Calculated properties

rVV10 predicts that 1T-PdS₂ [P3̄m1, no. 164] has a density of states within about 0.4 eV of the Fermi energy of 0.355 states/eV per atom.
GGA-PBEsol gives Hf3ZrPd2 [P4mm] a density of states within about 0.4 eV of the Fermi energy of 0.674 states/eV per atom and a maximum zone-centre vibrational frequency of the computational cell of 207.9 cm-1.
r²SCAN+D3(BJ) predicts that ZrHf₂Te₅Se [Cm, no. 8] has a density of states within about 0.4 eV of the Fermi energy of 0.206 states/eV per atom.
PBEsol+SOC gives IrCoLa₂Ge₂ [P4̄m2, no. 115] a density of states within about 0.4 eV of the Fermi energy of 0.734 states/eV per atom, a maximum spin magnetic moment on a single atom of 0.670 Bohr magnetons and a highest atom-resolved orbital moment m_L in absolute value of 0.002 Bohr magnetons.
GGA-PBEsol gives PdBi2 [Pa-3] a density of states within about 0.4 eV of the Fermi energy of 0.474 states/eV per atom.
HSE gives NiNbHf [P4/nmm, no. 129] a density of states within about 0.4 eV of the Fermi energy of 0.613 states/eV per atom.
r²SCAN predicts that L12 Pd₃Ti [Pm3̄m, no. 221] has a density of states within about 0.4 eV of the Fermi energy of 0.815 states/eV per atom.
LDA gives VTe₄ [C2/c, no. 15] a density of states within about 0.4 eV of the Fermi energy of 0.551 states/eV per atom and a maximum spin magnetic moment on a single atom of 0.001 Bohr magnetons.
BEEF-vdW gives Cu3AsS4 [Pmn21] (+1% biaxial strain in the (100) plane) a density of states within about 0.4 eV of the Fermi energy of 0.175 states/eV per atom.
rev-vdW-DF2 predicts that AlBa₂Te₄ [P2₁/m, no. 11] has a density of states within about 0.4 eV of the Fermi energy of 0.114 states/eV per atom.
r²SCAN+D3(BJ) predicts that ordered Zr₀.₅Ti₀.₅Te₂ [P2/m, no. 10] has a density of states within about 0.4 eV of the Fermi energy of 0.383 states/eV per atom.
LDA (VWN) predicts that ordered Ba₂Zn₀.₅Cd₀.₅ [Cmmm, no. 65] has a density of states within about 0.4 eV of the Fermi energy of 1.046 states/eV per atom.
r²SCAN predicts that Pt₃CoSi₈ [Pm3̄m, no. 221] has a density of states within about 0.4 eV of the Fermi energy of 0.164 states/eV per atom, a maximum zone-centre vibrational frequency of the computational cell of 433.4 cm-1 and a mixing energy relative to CoSi₂ and PtSi₂ in the Fm3̄m structure of -14.66 meV per atom.
SOGGA11 predicts that GaAl₃Ta₄Zr₄ [Amm2, no. 38] has a density of states within about 0.4 eV of the Fermi energy of 0.874 states/eV per atom.
r²SCAN predicts that Au₄Pd₆LaCa [Immm, no. 71] has a density of states within about 0.4 eV of the Fermi energy of 0.433 states/eV per atom, a G_VRH of 48.79 GPa, a Hill Young's modulus E_H of 129.8 GPa, a polycrystalline Poisson's ratio ν (Hill average) of 0.330, an isotropic aggregate V_P of 4.079 km s⁻¹ and a polycrystalline transverse sound velocity of 2.055 km s⁻¹.
HSE predicts that La2Ni8SiGe [Immm] has a density of states within about 0.4 eV of the Fermi energy of 0.412 states/eV per atom.